Computed values

Task: estimate the r2SCAN on r2SCAN+rVV10 geometries result for a surface Zn atom (bonded to 3 F and O, and to O of the adsorbate; 1.2 Å below the adsorbate-free surface's top heavy atom) beside intact adsorbed HCOOH on fluorinated hexagonal (wurtzite) ZnO(10-10) with a surface F density of 11.9 nm⁻² (at a coverage of 0.75/nm²) (remark: the surface is metastable, as it has a lower form; at best metastable, as a reacted form is lower).
Answer: Bader atomic charge q(Zn) in the electronic ground state 1.46 e and atoms-in-molecules (AIM) charge on Zn with the core vacancy present and its charge counted 2.08 e